Computed values

| crystal | space group | functional | bulk modulus K [GPa] | lab value |
|---|---|---|---|---|
| Cu2SiSe3 | Cmc21, No. 36 | r2SCAN+rVV10 | 75 | - |
| ScCoP | Pnma, No. 62 | DFT-r2SCAN | 154 | - |
| TiO2 | Cmcm, No. 63 | r2SCAN+U | 137 | TiO2 (rutile, P42/mnm): bulk modulus = 215.5 GPa (adiabatic, ultrasonic) |
| Lu2MgPtO6 | P21/c, No. 14 | DFT-r2SCAN | 184 | - |
| IrPt6CuSi4 | P-43m, No. 215 | DFT-r2SCAN | 220 | - |
| RbNaCu2Te2 | P-3m1, No. 164 | DFT-r2SCAN | 34 | - |
| LiTcP | P4/nmm | DFT-r2SCAN | 95 | - |
| SbAsO5 | C2, No. 5 | r2SCAN+rVV10 | 156 | - |
| Sr7Sn23Sb2O32 | P1, No. 1 | DFT-r2SCAN | 32 | - |
| Y12Co35PtB24 | Cmmm, No. 65 | DFT-r2SCAN | 207 | - |
| NbGeAs | P4/nmm, No. 129 | DFT-r2SCAN | 148 | - |
| Sr3PtSn2O9 | P21/c | DFT-r2SCAN | 167 | - |
| LiMgSbO4 | P4122, No. 91 | DFT-r2SCAN | 119 | - |
| Mn4Ge3Si | R3, No. 146 | DFT-r2SCAN | 101 | - |
| BaTb2O4 | Cmcm, No. 63 | DFT-r2SCAN | 124 | - |
| TlAl2N2 | P3m1, No. 156 | DFT-r2SCAN | 87 | - |